Computed values

Q: What does r2SCAN ΔSCF on r2SCAN+rVV10 geometries give for a surface Mo atom (bonded to 10 Mo, and to O of the adsorbate; level with the adsorbate-free surface's top heavy atom; one of 2 alike) beside reacted SOCl2 (split into S (on Mo), O (on Mo) and 2 × Cl (on Mo)) on pristine Mo(110) (coverage 0.89 per nm²) (remark: other products may be lower)?
A: The core-level Mo 3d5/2 binding energy (from the Fermi level, calibrated to one measured line) is 227.87 eV, the core-level Mo 3d5/2 binding-energy shift (relative to the substrate's own line) is -0.03 eV, the initial-state part of the Mo 3d5/2 shift (relative to the substrate's own line) is 0.05 eV and the final-state (screening) part of the Mo 3d5/2 shift (relative to the substrate's own line) is -0.08 eV.